First-principles data

| formula | space group | functional | result |
|---|---|---|---|
| C<sub>14</sub>H<sub>15</sub>NO | P-1 | r2SCAN+rVV10 | distance to the next valence band 0.16 eV |
| AgTi<sub>2</sub>Se<sub>4</sub> | P2/m | r²SCAN | volume 21.9 Å³ per atom |
| Cs<sub>2</sub>NbI<sub>4</sub>F<sub>2</sub> | I4/mmm | r2SCAN+rVV10 | electron density of states mass 11 m_e; effective density of conduction states at 300 K 8.7e+20 per cm³; distance to the next conduction band of its spin 0.00 eV; hole mass 8.1 m_e; hole density of states mass 5.2 m_e; effective density of valence states at 300 K 3e+20 per cm³ |
| lithium beryllium phosphate | I-4 | r2SCAN with spin–orbit coupling | r2SCAN gap with the coupling 7.43 eV |
| Ba<sub>2</sub>Pd | P6<sub>3</sub>mc | r2SCAN+rVV10 | absorption of a small sphere in water (400 to 700 nm) 32 μm²/μm³; absorption of a small sphere in water (700 to 1350 nm) 11 μm²/μm³ |
| NaBaH | P4/nmm | r2SCAN+rVV10 | field gradient Vzz (Na) -0.12 ×10²¹ V/m²; field gradient's asymmetry (Na) 0.00; quadrupole coupling size (Na) 0.306 MHz; highest NQR line (Na) 0.153 MHz; field gradient Vzz (Ba) 1.19 ×10²¹ V/m²; field gradient's asymmetry (Ba) 0.00 |
| moskvinite-(Y) (KNa<sub>2</sub>YSi<sub>6</sub>O<sub>15</sub>) | - | r2SCAN with spin–orbit coupling | r2SCAN gap with the coupling 5.60 eV |
| CsNiRuBr<sub>6</sub> | P312 | r2SCAN+U+rVV10 | electrons per atom (filled shells, Cs 5p) 6.0; band centre from the valence band top (filled shells, Cs 5p) -8.10 eV; electrons per atom (filled shells, Ni 3d) 8.3; band centre from the valence band top (filled shells, Ni 3d) -4.20 eV; electrons per atom (filled shells, Ru 4d) 6.8; band centre from the valence band top (filled shells, Ru 4d) -2.10 eV |
| CrPd<sub>5</sub>Au<sub>6</sub> | Immm | r²SCAN | mean Bader charge (Cr) 1.05 e; mean Bader charge (Pd) 0.01 e; mean Bader charge (Au) -0.18 e |
| beta-magnesium arsenide | - | r²SCAN | electron density of states mass 0.64 m_e; effective density of conduction states at 300 K 1.3e+19 per cm³; distance to the next conduction band 0.62 eV; hole mass 0.33 m_e; hole density of states mass 0.62 m_e; effective density of valence states at 300 K 1.2e+19 per cm³ |
| Tl2HgUBr6 | P1 | HSE06 | sizes of the largest moments within atomic spheres (U) 1.94 μB |
| YTiRh2 | P4/mmm | r²SCAN | plasma frequency 4.16 eV; rms Fermi velocity 4.02 ×10⁵ m/s; resistivity times mean free path 12.7 ×10⁻¹⁶ Ω m²; lowest plasma frequency 3.91 eV; highest plasma frequency 4.62 eV; resistivity times mean free path along best axis 10.1 ×10⁻¹⁶ Ω m² |
| CaBiRuO6 | P-31c | HSE06 | theoretical band gap 2.03 eV |
| BaAu<sub>6</sub>Sb<sub>2</sub> | P4/mmm | r²SCAN | interband ε2 (0.5 eV) 30; interband ε2 (0.75 eV) 23; interband ε2 (1 eV) 32; interband ε2 (1.25 eV) 32; interband ε2 (1.5 eV) 23; interband ε2 (2 eV) 15 |
| BaAg<sub>8</sub>As<sub>4</sub> | I4/m | r²SCAN | states at the Fermi level per eV per atom of its element (Ba 5d) 0.20; states at the Fermi level per eV per atom of its element (Ag 4d) 0.087; states at the Fermi level per eV per atom of its element (As 4s) 0.013; states at the Fermi level per eV per atom of its element (As 4p) 0.63 |
| K<sub>4</sub>B<sub>10</sub>O<sub>15</sub>(OH)<sub>4</sub> | C2/c | HSE06 | theoretical least direct gap 7.01 eV; theoretical band gap with spin-orbit coupling 7.01 eV |
| La<sub>2</sub>IrAuZn<sub>4</sub> | Amm2 | r²SCAN | states at the Fermi level per eV per atom of its element (La 5d) 0.82; states at the Fermi level per eV per atom of its element (La 4f) 0.12; states at the Fermi level per eV per atom of its element (Ir 5d) 0.40; states at the Fermi level per eV per atom of its element (Au 5d) 0.055; states at the Fermi level per eV per atom of its element (Zn 3d) 0.010 |
| Y4Ru2CuZn | R-3m | r²SCAN | volume 20.4 Å³ per atom |
| Ta<sub>4</sub>CoB | P4/mcc | r²SCAN | field gradient Vzz (Ta) 12.7 ×10²¹ V/m²; field gradient's asymmetry (Ta) 0.48; quadrupole coupling size (Ta) 975 MHz; highest NQR line (Ta) 204 MHz; field gradient Vzz (Co) -0.31 ×10²¹ V/m²; field gradient's asymmetry (Co) 0.00 |
| C17H16N2O5 | Cc | r2SCAN+rVV10 | hole mass (along c) 6.6 m_e |
| Ba2Ga2Ge2P | C2/m | r²SCAN | permittivity at 633 nm (ε1) 7.5; permittivity at 633 nm (ε2) 19 |
| RbCrMo<sub>2</sub>O<sub>8</sub> | P-3 | r2SCAN+U | electron density of states mass 2.7 m_e; effective density of conduction states at 300 K 1.1e+20 per cm³; distance to the next conduction band of its spin 0.00 eV; distance to the conduction bottom of the other spin 0.07 eV; hole mass 4.7 m_e; hole density of states mass 7.0 m_e |
| PdAuBr<sub>4</sub> | P-1 | r2SCAN+rVV10 | volume 27.5 Å³ per atom |
| Ti3C2O | C2/m | r²SCAN | absorption of a small sphere in water (400 to 700 nm) 18 μm²/μm³; absorption of a small sphere in water (700 to 1350 nm) 10 μm²/μm³ |